Computed values

Q: What does transition-state theory on r2SCAN+rVV10 give for the reaction [C4H7O2]* + Mo(CO)6 → [C4H7O2]Mo(CO)5* + CO at a full inhibitor layer of butanoic acid (bound by nPrCOOH + OH* → C4H7O2* + H2O; 3.4 per nm²) on a-SiO<sub>2</sub> with a surface OH coverage of 4.1 per nm² (in-plane cell area 1.45 nm², pressure of the gas 10 Pa) (remark: not checked against measurements; an unconfirmed saddle; one patch of a glass that a learned potential made; the separated products may be too high; the slab has a lower form; with estimated vibrations)?
A: The lg(r<sub>net</sub> / s⁻¹) per site, competing pathways excluded, T = 150 °C is -5.7, the lg(r<sub>net</sub> / s⁻¹) per site, competing pathways excluded, T = 250 °C is -4.6 and the lg(r<sub>net</sub> / s⁻¹) per site, competing pathways excluded, T = 350 °C is -3.8.

Q: What does transition-state theory on r2SCAN+rVV10 give for the reaction [C2F3O2]* + Mo(CO)6 → [C2F3O2]Mo(CO)5* + CO at a full inhibitor layer of CF3COOH (bound by CF3COOH + NH2* → C2O2F3* + NH3; 3.4 per nm²), less one molecule per cell, on amorphous Si<sub>3</sub>N<sub>4</sub> surface with 4.3 NH<sub>2</sub> nm⁻² and 4.3 NH nm⁻² (in-plane cell area 1.16 nm², pressure of the gas 10 Pa) (remark: not checked against measurements; its edge-sharing tetrahedra may be unusually reactive; one patch of a glass that a learned potential made; the slab has a lower form; with estimated vibrations)?
A: The lg(r<sub>net</sub> / s⁻¹) per site, competing pathways excluded, T = 150 °C is -9.8, the lg(r<sub>net</sub> / s⁻¹) per site, competing pathways excluded, T = 250 °C is -7.9 and the lg(r<sub>net</sub> / s⁻¹) per site, competing pathways excluded, T = 350 °C is -6.5.

Task: estimate the transition-state theory on ωB97M-V//r2SCAN+rVV10 result for the reaction O-H* + MoO2Br2 → O-MoO2Br* + HBr at a full inhibitor layer of acetylacetone (enol) (bound by Hacac + OH* → C5H7O2* + H2O; 3.6 per nm²), less one molecule per cell, on amorphous Al2O3 with 7.2 OH per nm² (1.11 nm² cell, gas at 10 Pa) (remark: not checked against measurements; an unconfirmed saddle; one patch of a glass that a learned potential made; the slab has a lower form; with estimated vibrations).
Answer: lg(r<sub>net</sub> / s⁻¹) per site, competing pathways excluded, T = 250 °C 4.1, lg(r<sub>net</sub> / s⁻¹) per site, competing pathways excluded, T = 400 °C 3.9 and lg(r<sub>net</sub> / s⁻¹) per site, competing pathways excluded, T = 550 °C 3.4

Q: What does transition-state theory on optB88-vdW//r2SCAN+rVV10 give for the reaction MoCp2H2 → C10H11Mo* + H* (by C-H scission; MoCp2H2 = bis(cyclopentadienyl)dihydridomolybdenum) at a full inhibitor layer of (dimethylamino)trimethylsilane (bound by SiMe3(NMe2) → SiC5H14N* + ½ H2; 2.0 per nm²) on clean W(110) (in-plane cell area 1.48 nm², pressure of the gas 10 Pa) (remark: not checked against measurements; from a constrained structure, not a true saddle; other bonds change too; the inhibitors move aside, over an unknown barrier; the top may be a constrained point on the way into the layer; with estimated vibrations)?
A: The lg(r<sub>net</sub> / s⁻¹) per site, competing pathways excluded, T = 150 °C is -20.3, the lg(r<sub>net</sub> / s⁻¹) per site, competing pathways excluded, T = 250 °C is -16.6 and the lg(r<sub>net</sub> / s⁻¹) per site, competing pathways excluded, T = 350 °C is -14.0.